{"formula": "Co4Pt5Zn", "sg": "P4/mmm, tetragonal", "xc": "DFT (PBEsol)", "B_0 [GPa]": 240}
{"formula": "Ir4Co5", "case": "(110)-cut slab, about 11 Å thick ({100} on the underlying cubic axes)", "xc": "hybrid DFT (HSE06)", "remark": "doubtful", "E_vac − E_F [eV]": 4.57}
{"formula": "YIrZn", "sg": "Cmcm, orthorhombic", "case": "Pt_Ir, 1 in 12", "xc": "DFT (r2SCAN)", "substitutional energy [eV]": -0.92}
{"formula": "Ru2Ni", "sg": "Cmcm, orthorhombic", "xc": "DFT (r2SCAN)", "a-axis length [Å]": 7.912, "b [Å]": 4.506, "c-axis lattice parameter [Å]": 4.211}